Calculated properties

* Sc6Sb5Se (C2/m), neutral oxygen at an interstitial site, 36-atom cell, μi = μi(pure element): BLYP (remark: doubtful: it includes the strain energy of another functional's geometry) formation enthalpy -2.57 eV
* KO3I (P21/m): DFT (PBEsol) (remark: doubtful) E_f -1.07 eV atom⁻¹ [measured: formation enthalpy = -508.2 kJ/mol (monoclinic, 298 K)]